{"compound": "Ge1 S4 Sc5", "space_group": "I4/m, #87", "method": "r2SCAN meta-GGA", "interband part of Im ε(ω) at a photon energy of 0.5 eV": 24, "interband part of Im ε(ω) at a photon energy of 0.75 eV": 6.4, "interband part of Im ε(ω) at a photon energy of 1 eV": 3.0, "interband part of Im ε(ω) at a photon energy of 1.25 eV": 2.0, "interband part of Im ε(ω) at a photon energy of 1.5 eV": 2.3, "interband part of Im ε(ω) at a photon energy of 2 eV": 5.9}
{"compound": "Mo4 Sc3", "space_group": "I4/mmm, #139", "method": "r2SCAN meta-GGA", "absorption cross section per particle volume (C_abs/V) for a small sphere immersed in water, 400 to 700 nm [μm²/μm³]": 11, "absorption cross section per particle volume (C_abs/V) for a small sphere immersed in water, 700 to 1350 nm [μm²/μm³]": 4.3}
{"compound": "KY(SO4)2", "space_group": "P-3", "method": "r2SCAN meta-GGA", "E(VB) − E(VB−1) [eV]": 0.00}
{"compound": "Sc2PdZn", "space_group": "P4/mmm", "method": "r2SCAN meta-GGA", "ρλ product along the least favorable axis [×10⁻¹⁶ Ω m²]": 11.3}
{"compound": "Li1 O8 W2 Yb1", "space_group": "P2/c, #13", "method": "r2SCAN meta-GGA", "calculated VBM–CBM gap [eV]": 1.02}
{"compound": "Al3 Co1 Cu2 Hf3", "space_group": "P6̄2m, #189", "method": "r2SCAN meta-GGA", "shear modulus of elasticity [GPa]": 79.6, "Young modulus [GPa]": 202, "Poisson ratio (ν)": 0.27, "mass density [g/cm3]": 9.38, "bulk modulus of elasticity [GPa]": 148, "universal anisotropy index (5G_V/G_R + K_V/K_R − 6)": 0.63}
{"compound": "Fe1 Mn3", "space_group": "Pmm2, #25", "method": "r2SCAN meta-GGA", "elastic modulus c11 [GPa]": 237, "elastic modulus c12 [GPa]": 13.8, "elastic modulus c13 [GPa]": 37.9, "elastic modulus c22 [GPa]": 221, "elastic modulus c23 [GPa]": 46.6, "elastic modulus c33 [GPa]": 159}
{"compound": "Al1 Pt4 Sc2 Si1", "space_group": "Amm2, #38", "method": "r2SCAN meta-GGA", "average imaginary part of the interband relative permittivity (800–2500 nm)": 16}
{"compound": "Na3La3SnS8", "space_group": "R-3m", "method": "r²SCAN+rVV10 shifted to the HSE06 gap", "calculated offset of the absorption onset above the band gap [eV]": 0.12, "E_onset (direct absorption, α = 10/μm) [eV]": 3.98, "direct contribution to the absorption coefficient at 589 nm [per μm]": 1.8, "theoretical maximum power conversion efficiency of a 0.5 μm thick solar cell from direct absorption [%]": 21.4}
{"compound": "Al2 C1 Ti6", "space_group": "Fm3̄m, #225", "method": "r2SCAN meta-GGA", "interband part of Im ε(ω) at a photon energy of 0.5 eV": 91, "interband part of Im ε(ω) at a photon energy of 0.75 eV": 43, "interband part of Im ε(ω) at a photon energy of 1 eV": 20, "interband part of Im ε(ω) at a photon energy of 1.25 eV": 20, "interband part of Im ε(ω) at a photon energy of 1.5 eV": 25, "interband part of Im ε(ω) at a photon energy of 2 eV": 18}
{"compound": "Zr2CoNi", "space_group": "P-1", "method": "r2SCAN meta-GGA", "total magnetic moment per atom [Bohr magnetons per atom]": 0.00}
{"compound": "Cl3 Ga1 Hg1", "space_group": "P2₁, #4", "method": "r²SCAN+rVV10", "E(VB) − E(VB−1) [eV]": 0.08}